As dangling bond backed by one each of As, Ga and In, with an O atom added, near the interface of Al₂O₃ on As-terminated In₀.₅Ga₀.₅As(001), distance from interface 1 0.9 Å, within In₀.₅Ga₀.₅As, upper (001) face ending in As and adjoining Al₂O₃ | HISS (remark: one site in one model; one charge is only metastable; a lower structure may be missing; the passivant also bonds to other atoms; the same calculation in HSE06 missed its lab check) | thermodynamic charge transition level ε(+1/0) referenced to the In₀.₅Ga₀.₅As valence band maximum: -0.07 eV | thermodynamic charge transition level ε(+1/-1) referenced to the In₀.₅Ga₀.₅As valence band maximum: -0.41 eV | thermodynamic charge transition level ε(0/-1) referenced to the In₀.₅Ga₀.₅As valence band maximum: -0.75 eV